When SrZn$_{2}$O$_{3}$ (Cmmm) is calculated with DFT-r2SCAN, the mass density is 5.306 g/cm³, the average nearest-neighbor distance ⟨d$_{NN}$⟩ is 2.034 angstrom, the unit-cell edge length a is 4.159 angstrom, the cell parameter along the b axis is 11.61 angstrom, the unit-cell edge length c is 3.454 angstrom and the average Zn-site bond length (4 nearest neighbors) is 2.004 angstrom.
When InAl$_{2}$NP$_{2}$ (Cm) is calculated with DFT-PBEsol, the heat of formation is -0.48 eV per atom.
When La2YF3At6 (Cm) is calculated with r²SCAN+rVV10, the m$_{h}$* (harmonic average over directions) is 0.516 m0 and the mixing energy relative to LaFAt$_{2}$ and YFAt$_{2}$ in the R3m structure is 3.955 meV atom⁻¹.
When Cd5SSe4 (I-4) is calculated with BEEF-vdW, the V/N is 29.7 Å³ per atom.